First-principles data

Q: What does DFT-PBEsol give for Th3Y (No. 221)?
A: The resistivity at 300 K of a square wire 8 nm wide is 44.7 μΩ cm.